[SOGGA11] Al2NP (Pmn21, no. 31): compression modulus = 123 GPa
[r²SCAN] lapieite (CuNiSbS3): effective mass of electrons = 0.57 m_e
[BEEF-vdW] Na2LiAg3C6 (R32, no. 155): harmonic average of the effective mass of holes over crystal directions = 1.852 m_e, median optical transition energy = 5.921 eV
[vdW-DF3-opt1] Ta2WSnS8 (Cm): mean density of states in a window of roughly ±0.4 eV centred on E_F = 0.389 states/eV per atom
[r²SCAN] Sr3BiO6 (R-3, no. 148), -0.5% [0001] uniaxial strain: average volume per atom = 16 A^3/atom
[LDA] Ca2PdH4 (I4/mmm, no. 139): harmonic average of the effective mass of holes over crystal directions = 0.866 m_e, isotropic shear modulus μ (Hill approximation) = 36.13 GPa, modulus of elasticity (Hill average) = 90.40 GPa, elastic stiffness c11 = 118.2 GPa, elastic stiffness c12 = 26.93 GPa
[TASK] Ta3Cu5 (P4/mmm, no. 123): mean density of states in a window of roughly ±0.2 eV centred on E_F = 0.749 states/eV per atom
[PET-OMat-S (machine-learned potential)] BeCd3S2Se2 (R3m, no. 160): average volume per atom = 25 A^3/atom
[HSE06] LiAl2IO6 (R3, no. 146), constrained to the LiNi2IO6 lattice: calculated band-gap energy = 4.4 eV
[SevenNet-l3i5 (machine-learned potential)] WMoNi2 (P4/mmm) (remark: without LO-TO splitting): highest-frequency Γ mode without LO–TO splitting = 240 cm^-1
[r²SCAN-L] Ga3Al4P6As (R3m, no. 160), +3.6% (0001) biaxial strain, out-of-plane dimension fixed: calculated band-gap energy = 1.4 eV
[HLE17] Ba2AgSbO6 (I4/m, no. 87), +1.2% [001] uniaxial strain: calculated band-gap energy = 0.9 eV